Relaxed structures from a DFT study of Be at the Σ3 (111)[1-10] symmetric tilt grain boundary in fcc Cu

They can include metastable forms and reference structures, such as a clean host or a free molecule. Learned potentials proposed many of the starting structures, and made any amorphous part.

A periodic cell (1 Be and 143 Cu atoms), relaxed in r2SCAN with the first 12 atoms held:
144
Lattice="7.5851 -4.3793 0 7.5851 4.3793 0 0 0 24.7719" pbc="T T T"
Cu 5.057 -2.19 0
Cu 7.585 -2.19 0
Cu 10.113 -2.19 0
Cu 1.264 0 0
Cu 3.793 0 0
Cu 6.321 0 0
Cu 8.849 0 0
Cu 11.378 0 0
Cu 13.906 0 0
Cu 5.057 2.19 0
Cu 7.585 2.19 0
Cu 10.113 2.19 0
Cu 6.315 -2.916 2.069
Cu 8.843 -2.916 2.07
Cu 2.522 -0.726 2.07
Cu 5.05 -0.726 2.069
Cu 7.579 -0.726 2.069
Cu 10.107 -0.726 2.069
Cu 12.635 -0.727 2.07
Cu 3.786 1.463 2.069
Cu 6.314 1.464 2.07
Cu 8.843 1.464 2.069
Cu 11.371 1.463 2.069
Cu 7.579 3.653 2.07
Cu 7.573 -3.642 4.135
Cu 3.78 -1.453 4.134
Cu 6.309 -1.453 4.133
Cu 8.837 -1.452 4.134
Cu 11.365 -1.453 4.133
Cu 2.515 0.737 4.135
Cu 5.043 0.737 4.133
Cu 7.573 0.738 4.133
Cu 10.101 0.738 4.133
Cu 12.63 0.737 4.133
Cu 6.308 2.927 4.134
Cu 8.837 2.927 4.135
Cu 5.041 -2.181 6.198
Cu 7.569 -2.18 6.201
Cu 10.095 -2.18 6.2
Cu 1.246 0.01 6.202
Cu 3.774 0.009 6.2
Cu 6.303 0.01 6.195
Cu 8.832 0.012 6.198
Cu 11.36 0.01 6.195
Cu 13.889 0.009 6.201
Cu 5.037 2.198 6.198
Cu 7.567 2.201 6.2
Cu 10.096 2.201 6.2
Cu 6.305 -2.91 8.269
Cu 8.828 -2.909 8.271
Cu 2.505 -0.717 8.27
Cu 5.037 -0.719 8.26
Cu 7.564 -0.715 8.26
Cu 10.091 -0.715 8.259
Cu 12.618 -0.719 8.26
Cu 3.766 1.469 8.269
Cu 6.297 1.471 8.259
Cu 8.828 1.478 8.269
Cu 11.358 1.471 8.26
Cu 7.565 3.663 8.271
Cu 3.773 -1.448 10.319
Cu 6.3 -1.446 10.324
Cu 8.822 -1.436 10.319
Cu 11.345 -1.447 10.324
Cu 5.025 0.741 10.324
Cu 12.62 0.741 10.324
Cu 7.557 0.752 10.324
Cu 10.088 0.752 10.324
Cu 6.287 2.931 10.319
Cu 7.575 -3.644 10.357
Cu 2.485 0.736 10.355
Cu 8.822 2.955 10.355
Cu 5.031 -2.175 12.387
Cu 7.573 -2.194 12.387
Cu 10.058 -2.196 12.386
Be 1.233 0.018 12.386
Cu 3.73 0.011 12.386
Cu 6.289 0.019 12.386
Cu 8.817 0.027 12.387
Cu 11.345 0.018 12.387
Cu 13.904 0.012 12.387
Cu 5.017 2.204 12.386
Cu 7.563 2.24 12.386
Cu 10.072 2.238 12.387
Cu 7.577 -3.645 14.416
Cu 6.301 -1.447 14.449
Cu 11.345 -1.447 14.449
Cu 2.486 0.735 14.418
Cu 5.026 0.741 14.449
Cu 12.621 0.741 14.449
Cu 7.558 0.751 14.449
Cu 10.088 0.751 14.449
Cu 8.823 2.954 14.418
Cu 3.773 -1.449 14.453
Cu 8.823 -1.437 14.454
Cu 6.288 2.931 14.454
Cu 6.306 -2.911 16.503
Cu 8.829 -2.91 16.502
Cu 2.506 -0.717 16.502
Cu 5.038 -0.719 16.513
Cu 7.564 -0.716 16.513
Cu 10.092 -0.716 16.513
Cu 12.619 -0.719 16.513
Cu 3.767 1.469 16.504
Cu 6.298 1.471 16.513
Cu 8.828 1.477 16.504
Cu 11.359 1.47 16.513
Cu 7.566 3.662 16.502
Cu 5.042 -2.181 18.574
Cu 7.569 -2.18 18.572
Cu 10.095 -2.18 18.572
Cu 1.247 0.01 18.571
Cu 3.774 0.01 18.572
Cu 6.304 0.01 18.577
Cu 8.832 0.012 18.575
Cu 11.36 0.01 18.577
Cu 13.89 0.009 18.572
Cu 5.037 2.199 18.575
Cu 7.567 2.201 18.572
Cu 10.096 2.201 18.572
Cu 7.572 -3.642 20.637
Cu 3.78 -1.452 20.638
Cu 6.309 -1.453 20.639
Cu 8.836 -1.452 20.638
Cu 11.364 -1.453 20.639
Cu 2.515 0.737 20.638
Cu 5.043 0.737 20.639
Cu 7.572 0.739 20.639
Cu 10.1 0.738 20.639
Cu 12.629 0.737 20.639
Cu 6.307 2.927 20.638
Cu 8.836 2.928 20.638
Cu 6.314 -2.916 22.703
Cu 8.842 -2.915 22.702
Cu 2.521 -0.726 22.702
Cu 5.05 -0.726 22.703
Cu 7.578 -0.725 22.703
Cu 10.106 -0.726 22.703
Cu 12.635 -0.726 22.703
Cu 3.785 1.464 22.703
Cu 6.314 1.464 22.703
Cu 8.842 1.464 22.703
Cu 11.37 1.464 22.703
Cu 7.578 3.654 22.702

A periodic cell (1 Be and 143 Cu atoms), relaxed in r2SCAN with the first 12 atoms held:
144
Lattice="7.5851 -4.3793 0 7.5851 4.3793 0 0 0 24.7719" pbc="T T T"
Cu 5.057 -2.19 0
Cu 7.585 -2.19 0
Cu 10.113 -2.19 0
Cu 1.264 0 0
Cu 3.793 0 0
Cu 6.321 0 0
Cu 8.849 0 0
Cu 11.378 0 0
Cu 13.906 0 0
Cu 5.057 2.19 0
Cu 7.585 2.19 0
Cu 10.113 2.19 0
Cu 6.315 -2.916 2.069
Cu 8.843 -2.916 2.07
Cu 2.522 -0.726 2.07
Cu 5.05 -0.726 2.07
Cu 7.579 -0.726 2.069
Cu 10.107 -0.726 2.069
Cu 12.635 -0.727 2.069
Cu 3.786 1.464 2.07
Cu 6.314 1.464 2.069
Cu 8.843 1.464 2.069
Cu 11.371 1.464 2.069
Cu 7.578 3.653 2.07
Cu 7.572 -3.642 4.135
Cu 3.779 -1.451 4.134
Cu 6.309 -1.453 4.133
Cu 8.837 -1.452 4.134
Cu 11.364 -1.452 4.134
Cu 2.515 0.738 4.134
Cu 5.043 0.737 4.134
Cu 7.572 0.738 4.131
Cu 10.1 0.739 4.133
Cu 12.629 0.737 4.131
Cu 6.306 2.926 4.133
Cu 8.836 2.928 4.134
Cu 5.041 -2.18 6.195
Cu 7.573 -2.182 6.203
Cu 10.096 -2.181 6.203
Cu 1.248 0.011 6.203
Cu 3.773 0.011 6.202
Cu 6.305 0.009 6.195
Cu 8.832 0.012 6.195
Cu 11.36 0.012 6.195
Cu 13.887 0.009 6.195
Cu 5.034 2.197 6.202
Cu 7.566 2.199 6.195
Cu 10.096 2.205 6.202
Cu 6.305 -2.91 8.261
Cu 8.846 -2.917 8.288
Cu 2.507 -0.698 8.287
Cu 5.04 -0.72 8.255
Cu 7.569 -0.72 8.261
Cu 10.092 -0.713 8.255
Cu 12.616 -0.721 8.261
Cu 3.754 1.462 8.287
Cu 6.295 1.469 8.261
Cu 8.828 1.478 8.261
Cu 11.357 1.478 8.261
Cu 7.56 3.659 8.255
Cu 7.589 -3.634 10.317
Cu 8.838 -1.471 10.317
Cu 11.334 -1.472 10.317
Cu 3.751 -1.418 10.317
Cu 6.295 -1.445 10.317
Be 2.502 0.745 10.323
Cu 5 0.744 10.317
Cu 7.559 0.746 10.317
Cu 10.087 0.746 10.317
Cu 12.615 0.745 10.317
Cu 6.294 2.935 10.317
Cu 8.838 2.963 10.317
Cu 5.021 -2.168 12.378
Cu 7.55 -2.17 12.384
Cu 10.081 -2.19 12.355
Cu 1.248 0.028 12.355
Cu 3.744 0.028 12.354
Cu 6.284 0.02 12.378
Cu 8.818 0.014 12.378
Cu 11.344 0.014 12.378
Cu 13.878 0.02 12.378
Cu 5.027 2.21 12.384
Cu 7.556 2.211 12.378
Cu 10.081 2.205 12.384
Cu 7.563 -3.636 14.443
Cu 3.767 -1.442 14.443
Cu 6.295 -1.445 14.448
Cu 8.827 -1.447 14.443
Cu 11.349 -1.446 14.443
Cu 2.503 0.745 14.443
Cu 5.028 0.743 14.443
Cu 7.559 0.745 14.445
Cu 10.088 0.745 14.448
Cu 12.616 0.745 14.445
Cu 6.295 2.935 14.448
Cu 8.823 2.938 14.443
Cu 6.301 -2.909 16.509
Cu 8.83 -2.908 16.508
Cu 2.509 -0.718 16.508
Cu 5.036 -0.718 16.509
Cu 7.566 -0.718 16.509
Cu 10.094 -0.718 16.509
Cu 12.621 -0.718 16.509
Cu 3.773 1.471 16.508
Cu 6.3 1.471 16.509
Cu 8.829 1.472 16.509
Cu 11.358 1.472 16.509
Cu 7.565 3.661 16.509
Cu 5.04 -2.18 18.574
Cu 7.569 -2.181 18.574
Cu 10.097 -2.18 18.573
Cu 1.248 0.009 18.573
Cu 3.776 0.009 18.574
Cu 6.305 0.009 18.574
Cu 8.833 0.01 18.574
Cu 11.361 0.009 18.573
Cu 13.89 0.009 18.574
Cu 5.04 2.199 18.574
Cu 7.569 2.199 18.573
Cu 10.097 2.199 18.574
Cu 7.572 -3.642 20.639
Cu 3.779 -1.452 20.639
Cu 6.308 -1.452 20.639
Cu 8.837 -1.452 20.639
Cu 11.365 -1.452 20.639
Cu 2.516 0.737 20.639
Cu 5.044 0.737 20.639
Cu 7.572 0.738 20.638
Cu 10.101 0.738 20.639
Cu 12.629 0.737 20.638
Cu 6.308 2.927 20.639
Cu 8.836 2.927 20.639
Cu 6.314 -2.916 22.703
Cu 8.842 -2.915 22.703
Cu 2.521 -0.726 22.703
Cu 5.049 -0.726 22.703
Cu 7.578 -0.726 22.703
Cu 10.107 -0.726 22.703
Cu 12.635 -0.726 22.703
Cu 3.785 1.464 22.703
Cu 6.314 1.464 22.703
Cu 8.842 1.464 22.703
Cu 11.37 1.464 22.703
Cu 7.578 3.653 22.703

A periodic cell (1 Be and 144 Cu atoms), relaxed in r2SCAN with the first 12 atoms held:
145
Lattice="7.5851 -4.3793 0 7.5851 4.3793 0 0 0 24.7719" pbc="T T T"
Cu 5.057 -2.19 0
Cu 7.585 -2.19 0
Cu 10.113 -2.19 0
Cu 1.264 0 0
Cu 3.793 0 0
Cu 6.321 0 0
Cu 8.849 0 0
Cu 11.378 0 0
Cu 13.906 0 0
Cu 5.057 2.19 0
Cu 7.585 2.19 0
Cu 10.113 2.19 0
Cu 6.316 -2.921 2.053
Cu 8.847 -2.921 2.056
Cu 2.522 -0.729 2.055
Cu 5.05 -0.73 2.059
Cu 7.581 -0.736 2.053
Cu 10.111 -0.731 2.059
Cu 12.636 -0.731 2.057
Cu 3.789 1.46 2.059
Cu 6.315 1.455 2.057
Cu 8.844 1.456 2.058
Cu 11.371 1.46 2.058
Cu 7.58 3.646 2.053
Cu 7.577 -3.652 4.098
Cu 3.772 -1.456 4.11
Cu 6.309 -1.464 4.105
Cu 8.845 -1.464 4.107
Cu 11.372 -1.46 4.117
Cu 2.522 0.731 4.111
Cu 5.045 0.728 4.119
Cu 7.574 0.712 4.101
Cu 10.104 0.728 4.115
Cu 12.631 0.732 4.101
Cu 6.311 2.913 4.102
Cu 8.838 2.916 4.106
Cu 5.021 -2.176 6.143
Cu 7.578 -2.193 6.149
Cu 13.894 -0.004 6.136
Cu 7.572 2.145 6.129
Cu 10.108 -2.192 6.172
Cu 1.259 0 6.151
Cu 3.776 0.002 6.184
Cu 6.298 -0.015 6.171
Cu 8.841 -0.014 6.167
Cu 11.38 0.006 6.166
Cu 5.05 2.191 6.18
Cu 10.088 2.186 6.177
Cu 6.252 -2.884 8.133
Cu 7.582 3.549 8.101
Cu 8.828 -2.918 8.226
Cu 2.508 -0.737 8.241
Cu 7.556 -0.732 8.218
Cu 10.142 -0.714 8.197
Cu 12.657 -0.72 8.248
Cu 6.3 1.432 8.232
Cu 8.836 1.43 8.248
Cu 3.788 1.466 8.241
Cu 11.354 1.474 8.231
Cu 5.038 -0.732 8.265
Cu 7.344 -3.856 9.971
Cu 8.9 -1.294 10.197
Cu 11.357 -1.452 10.318
Cu 3.793 -1.444 10.323
Cu 2.547 0.721 10.278
Cu 5.044 0.697 10.317
Cu 7.554 0.747 10.315
Cu 12.563 0.743 10.306
Cu 10.105 0.799 10.312
Cu 6.249 2.839 10.315
Cu 8.813 2.949 10.329
Cu 6.399 -1.535 10.378
Be 8.438 -2.935 11.324
Cu 13.985 0.116 12.316
Cu 5.001 -2.13 12.415
Cu 8.831 0.037 12.386
Cu 11.384 0.035 12.397
Cu 3.764 0.051 12.404
Cu 6.244 0.103 12.406
Cu 7.558 2.208 12.402
Cu 10.106 2.178 12.405
Cu 5.032 2.264 12.404
Cu 10.092 -2.135 12.451
Cu 1.311 -0.114 12.563
Cu 7.418 -1.95 12.715
Cu 6.312 2.97 14.45
Cu 7.57 -3.616 14.524
Cu 3.733 -1.412 14.483
Cu 11.374 -1.406 14.489
Cu 7.554 0.735 14.473
Cu 10.106 0.748 14.476
Cu 2.508 0.776 14.525
Cu 5.011 0.796 14.485
Cu 12.644 0.775 14.453
Cu 8.818 2.892 14.538
Cu 6.203 -1.375 14.615
Cu 8.853 -1.408 14.563
Cu 12.635 -0.693 16.533
Cu 6.301 1.491 16.529
Cu 11.364 1.494 16.53
Cu 6.298 -2.891 16.569
Cu 8.826 -2.89 16.581
Cu 2.495 -0.7 16.561
Cu 4.999 -0.675 16.592
Cu 7.561 -0.699 16.581
Cu 10.109 -0.695 16.568
Cu 3.767 1.505 16.557
Cu 8.832 1.465 16.557
Cu 7.562 3.671 16.555
Cu 5.036 -2.163 18.612
Cu 7.564 -2.165 18.625
Cu 10.094 -2.162 18.621
Cu 1.24 0.021 18.619
Cu 3.761 0.034 18.623
Cu 6.3 0.03 18.614
Cu 8.835 0.021 18.619
Cu 11.368 0.028 18.603
Cu 13.889 0.022 18.609
Cu 5.04 2.217 18.598
Cu 7.567 2.209 18.602
Cu 10.098 2.212 18.602
Cu 7.569 -3.633 20.668
Cu 3.777 -1.441 20.664
Cu 6.304 -1.44 20.668
Cu 8.835 -1.442 20.671
Cu 11.366 -1.44 20.662
Cu 2.509 0.749 20.671
Cu 7.572 0.748 20.665
Cu 10.102 0.748 20.661
Cu 12.629 0.747 20.663
Cu 5.041 0.75 20.663
Cu 6.307 2.936 20.659
Cu 8.835 2.934 20.662
Cu 6.313 -2.91 22.716
Cu 8.84 -2.91 22.718
Cu 2.52 -0.721 22.715
Cu 5.048 -0.719 22.717
Cu 7.577 -0.72 22.717
Cu 10.107 -0.72 22.715
Cu 12.635 -0.721 22.715
Cu 3.785 1.47 22.715
Cu 6.313 1.47 22.714
Cu 8.843 1.468 22.716
Cu 11.37 1.469 22.714
Cu 7.577 3.657 22.714

A slab (1 Be and 143 Cu atoms), relaxed in r2SCAN with the first 12 atoms held:
144
Lattice="7.5851 -4.3793 0 7.5851 4.3793 0 0 0 35.64" pbc="T T F"
Cu 5.057 -2.19 18.85
Cu 7.586 -2.19 18.85
Cu 10.114 -2.19 18.85
Cu 1.265 0 18.85
Cu 3.793 0 18.85
Cu 6.322 0 18.85
Cu 8.85 0 18.85
Cu 11.378 0 18.85
Cu 13.907 0 18.85
Cu 5.057 2.189 18.85
Cu 7.586 2.189 18.85
Cu 10.114 2.189 18.85
Cu 5.058 -2.188 6.48
Cu 7.586 -2.188 6.48
Cu 10.114 -2.188 6.48
Cu 1.265 0.001 6.48
Cu 3.794 0.001 6.48
Cu 6.322 0.001 6.48
Cu 8.85 0.001 6.48
Cu 11.379 0.001 6.48
Cu 13.907 0.001 6.48
Cu 5.058 2.191 6.48
Cu 7.586 2.191 6.48
Cu 10.114 2.191 6.48
Cu 7.584 -3.647 8.522
Cu 3.792 -1.458 8.522
Cu 6.32 -1.458 8.522
Cu 8.849 -1.458 8.522
Cu 11.377 -1.458 8.522
Cu 2.528 0.732 8.522
Cu 5.056 0.732 8.522
Cu 7.585 0.732 8.522
Cu 10.113 0.732 8.522
Cu 12.641 0.732 8.522
Cu 6.32 2.921 8.522
Cu 8.849 2.922 8.522
Cu 6.323 -2.919 10.582
Cu 8.852 -2.919 10.582
Cu 2.531 -0.73 10.582
Cu 5.059 -0.73 10.582
Cu 7.587 -0.73 10.582
Cu 10.116 -0.73 10.582
Cu 12.644 -0.73 10.582
Cu 3.795 1.46 10.582
Cu 6.323 1.46 10.582
Cu 8.851 1.46 10.582
Cu 11.38 1.46 10.582
Cu 7.587 3.65 10.582
Cu 5.058 -2.189 12.647
Cu 7.586 -2.189 12.647
Cu 10.114 -2.189 12.647
Cu 1.265 0.001 12.647
Cu 3.793 0.001 12.647
Cu 6.322 0.001 12.647
Cu 8.85 0.001 12.647
Cu 11.379 0.001 12.647
Cu 13.907 0.001 12.647
Cu 5.058 2.19 12.647
Cu 7.586 2.19 12.647
Cu 10.114 2.19 12.647
Cu 7.584 -3.648 14.714
Cu 3.791 -1.458 14.714
Cu 6.32 -1.458 14.714
Cu 8.848 -1.458 14.714
Cu 11.377 -1.458 14.714
Cu 2.527 0.731 14.714
Cu 5.056 0.731 14.714
Cu 7.584 0.731 14.714
Cu 10.113 0.731 14.714
Cu 12.641 0.731 14.714
Cu 6.32 2.921 14.714
Cu 8.848 2.921 14.714
Cu 6.319 -2.918 16.779
Cu 8.847 -2.918 16.779
Cu 2.526 -0.728 16.779
Cu 5.054 -0.728 16.779
Cu 7.583 -0.728 16.779
Cu 10.111 -0.728 16.779
Cu 12.64 -0.728 16.779
Cu 3.79 1.461 16.779
Cu 6.319 1.462 16.779
Cu 8.847 1.461 16.779
Cu 11.376 1.462 16.779
Cu 7.583 3.651 16.779
Cu 6.322 -2.92 20.921
Cu 8.85 -2.919 20.921
Cu 2.529 -0.729 20.921
Cu 5.059 -0.731 20.919
Cu 7.586 -0.73 20.921
Cu 10.113 -0.73 20.921
Cu 12.64 -0.731 20.919
Cu 3.792 1.459 20.921
Cu 6.321 1.46 20.917
Cu 8.85 1.462 20.919
Cu 11.378 1.46 20.917
Cu 7.585 3.65 20.921
Cu 7.587 -3.649 22.99
Cu 3.795 -1.461 22.982
Cu 6.326 -1.462 22.99
Cu 8.85 -1.461 22.99
Cu 11.374 -1.462 22.989
Cu 2.528 0.731 22.99
Cu 5.059 0.729 22.982
Cu 7.586 0.732 22.982
Cu 10.114 0.731 22.981
Cu 12.641 0.729 22.982
Cu 6.32 2.919 22.981
Cu 8.85 2.925 22.989
Cu 5.064 -2.193 25.047
Cu 3.8 -0.004 25.043
Cu 6.327 -0.004 25.047
Cu 8.853 0.004 25.043
Cu 11.377 -0.003 25.048
Cu 13.904 -0.004 25.042
Cu 5.056 2.186 25.048
Cu 7.588 2.192 25.048
Cu 10.116 2.193 25.048
Cu 7.606 -2.201 25.075
Cu 10.1 -2.201 25.075
Cu 1.267 0.018 25.075
Cu 6.35 -2.918 27.098
Be 8.85 -2.919 27.101
Cu 7.599 -0.755 27.098
Cu 10.101 -0.755 27.098
Cu 2.514 -0.706 27.098
Cu 5.057 -0.73 27.102
Cu 12.643 -0.729 27.102
Cu 3.765 1.461 27.098
Cu 6.322 1.46 27.101
Cu 8.85 1.459 27.102
Cu 11.378 1.46 27.101
Cu 7.601 3.674 27.098
Cu 7.61 -3.637 29.097
Cu 3.79 -1.458 29.135
Cu 6.32 -1.459 29.142
Cu 8.851 -1.487 29.097
Cu 11.383 -1.459 29.142
Cu 2.508 0.743 29.098
Cu 5.054 0.732 29.136
Cu 7.587 0.723 29.135
Cu 10.116 0.723 29.135
Cu 12.65 0.732 29.135
Cu 6.328 2.921 29.135
Cu 8.852 2.915 29.142

A slab (1 Be and 143 Cu atoms), relaxed in r2SCAN with the first 12 atoms held:
144
Lattice="7.5851 -4.3793 0 7.5851 4.3793 0 0 0 35.64" pbc="T T F"
Cu 5.057 -2.19 18.85
Cu 7.586 -2.19 18.85
Cu 10.114 -2.19 18.85
Cu 1.265 0 18.85
Cu 3.793 0 18.85
Cu 6.322 0 18.85
Cu 8.85 0 18.85
Cu 11.378 0 18.85
Cu 13.907 0 18.85
Cu 5.057 2.189 18.85
Cu 7.586 2.189 18.85
Cu 10.114 2.189 18.85
Cu 5.055 -2.187 6.481
Cu 7.604 -2.222 6.488
Cu 10.089 -2.222 6.487
Cu 3.749 0.001 6.488
Cu 6.319 0.003 6.482
Cu 8.847 0.003 6.481
Cu 11.375 0.002 6.481
Cu 13.944 0.001 6.488
Cu 5.054 2.192 6.48
Cu 7.601 2.228 6.487
Cu 10.092 2.229 6.488
Be 1.261 0.003 6.648
Cu 7.593 -3.653 8.524
Cu 3.794 -1.459 8.526
Cu 6.32 -1.459 8.518
Cu 8.847 -1.453 8.526
Cu 11.373 -1.459 8.518
Cu 2.516 0.726 8.523
Cu 5.052 0.731 8.518
Cu 7.584 0.735 8.518
Cu 10.111 0.735 8.518
Cu 12.642 0.731 8.518
Cu 6.314 2.919 8.526
Cu 8.847 2.934 8.523
Cu 6.321 -2.918 10.582
Cu 8.852 -2.919 10.587
Cu 2.531 -0.731 10.587
Cu 5.059 -0.729 10.581
Cu 7.586 -0.731 10.581
Cu 10.117 -0.731 10.581
Cu 12.644 -0.729 10.581
Cu 3.797 1.461 10.581
Cu 6.324 1.459 10.581
Cu 8.851 1.457 10.581
Cu 11.379 1.459 10.581
Cu 7.587 3.648 10.587
Cu 5.053 -2.187 12.648
Cu 7.582 -2.188 12.648
Cu 10.113 -2.188 12.648
Cu 3.791 0.003 12.648
Cu 6.319 0.002 12.647
Cu 8.848 0 12.648
Cu 11.376 0.002 12.647
Cu 13.904 0.002 12.648
Cu 5.057 2.192 12.648
Cu 7.584 2.19 12.648
Cu 10.111 2.191 12.648
Cu 1.262 0.002 12.651
Cu 7.582 -3.647 14.716
Cu 3.79 -1.458 14.715
Cu 6.318 -1.458 14.715
Cu 8.847 -1.458 14.715
Cu 11.376 -1.458 14.714
Cu 2.526 0.732 14.715
Cu 5.055 0.732 14.714
Cu 7.583 0.731 14.714
Cu 10.111 0.732 14.714
Cu 12.639 0.732 14.715
Cu 6.319 2.922 14.715
Cu 8.847 2.921 14.715
Cu 6.318 -2.918 16.78
Cu 8.847 -2.918 16.779
Cu 2.525 -0.728 16.779
Cu 5.054 -0.728 16.779
Cu 7.582 -0.728 16.779
Cu 10.111 -0.728 16.779
Cu 12.639 -0.728 16.779
Cu 3.79 1.462 16.779
Cu 6.318 1.462 16.779
Cu 8.847 1.461 16.779
Cu 11.375 1.462 16.779
Cu 7.583 3.651 16.779
Cu 6.323 -2.92 20.92
Cu 8.851 -2.92 20.92
Cu 2.53 -0.731 20.92
Cu 5.059 -0.73 20.92
Cu 7.587 -0.731 20.92
Cu 10.116 -0.731 20.92
Cu 12.644 -0.73 20.92
Cu 3.795 1.459 20.92
Cu 6.323 1.459 20.92
Cu 8.851 1.459 20.92
Cu 11.38 1.459 20.921
Cu 7.587 3.649 20.92
Cu 7.588 -3.65 22.986
Cu 3.795 -1.46 22.986
Cu 6.324 -1.46 22.986
Cu 8.852 -1.46 22.986
Cu 11.38 -1.46 22.986
Cu 2.531 0.729 22.986
Cu 5.059 0.73 22.986
Cu 7.588 0.729 22.986
Cu 10.116 0.729 22.986
Cu 12.645 0.729 22.986
Cu 6.324 2.919 22.986
Cu 8.852 2.919 22.986
Cu 5.059 -2.19 25.052
Cu 7.588 -2.19 25.052
Cu 10.116 -2.19 25.052
Cu 1.267 0 25.052
Cu 3.795 0 25.052
Cu 6.324 0 25.052
Cu 8.852 0 25.052
Cu 11.38 0 25.052
Cu 13.909 0 25.052
Cu 5.059 2.189 25.052
Cu 7.588 2.189 25.052
Cu 10.116 2.189 25.052
Cu 6.322 -2.918 27.111
Cu 8.85 -2.918 27.111
Cu 2.529 -0.729 27.111
Cu 5.057 -0.729 27.111
Cu 7.585 -0.729 27.111
Cu 10.114 -0.729 27.111
Cu 12.642 -0.729 27.111
Cu 3.793 1.461 27.111
Cu 6.321 1.461 27.111
Cu 8.85 1.461 27.111
Cu 11.378 1.461 27.111
Cu 7.586 3.651 27.111
Cu 7.588 -3.65 29.154
Cu 3.796 -1.46 29.153
Cu 6.324 -1.46 29.154
Cu 8.852 -1.46 29.153
Cu 11.381 -1.46 29.153
Cu 2.531 0.73 29.153
Cu 5.06 0.73 29.153
Cu 7.588 0.73 29.153
Cu 10.117 0.73 29.153
Cu 12.645 0.73 29.154
Cu 6.324 2.919 29.153
Cu 8.852 2.919 29.153
